ordered Mg₀.₈Cd₀.₂Ag(111) [P4/mmm, No. 123] by DFT-r2SCAN → surface energy σ 1.0 J/m2
URuSb2 [P4/nmm] by r2SCAN+rVV10 → net magnetic moment μ 0.0 Bohr magnetons per atom
Ag₃SeF₂ [Immm, No. 71] by r2SCAN+rVV10 → ρ 7.44 g/cc, energy above the lowest-energy combination of other phases -6 meV atom⁻¹, cohesive energy 3.18 eV atom⁻¹, DOS(EF) 0.24 per eV per atom
Ca3Ga4 [Immm] by DFT-r2SCAN → volume 25 Å^3/atom
Fe₈Ni [R3̄, No. 148] by DFT-r2SCAN → shear modulus of elasticity 75 GPa, Young modulus 199 GPa
Bi3ScS6 [R-3], Sr on Bi's site by the study of a defect (r2SCAN, against HSE06's band edges) → ΔEf of the defect at midgap under optimal growth conditions for its formation 0.21 eV
PaPt₂Al [P6₃/mmc, No. 194] by DFT-r2SCAN → bulk modulus B 180 GPa
ordered Cd₀.₆Zn₀.₄Te₀.₂Se₀.₈ [Cm, No. 8] by DFT-HSE06 → calculated smallest direct band-gap energy Eg,dir 1.61 eV
Au8Sc7AlS16 [R-3m], no spin by r2SCANh → ρ 5.65 g/cc
AgAl2 [I4/mcm] by DFT-r2SCAN → ρ 5.16 g/cc, energy above the lowest-energy combination of other phases 125 meV atom⁻¹, cohesive energy 3.25 eV atom⁻¹, DOS(EF) 0.33 per eV per atom
lead oxalate [P1̄, No. 2] by r2SCAN+rVV10 → formation energy -1.3 eV atom⁻¹ [experimental value: formation enthalpy -851.4 kJ/mol (298 K)]
Pd₃Cu₁₃(001) [Amm2, No. 38] by DFT-r2SCAN → surface energy σ 1.7 J/m2
ordered CuIn₀.₅Al₀.₅Te₂ [I4̄, No. 82] by DD-r2SCANH with spin-orbit coupling → calculated E_gap 1.4 eV
CaGe₃O₄ [P6̄2c, No. 190] by DFT-r2SCAN → high-frequency dielectric constant ε∞ (r2SCAN) 5.17
A15 Ta₃Sb(321) by r2SCAN+rVV10 → surface energy σ 2.5 J/m2
La2PBr2 [P-3m1] by vdW-DF3-opt2 → volume 31 Å^3/atom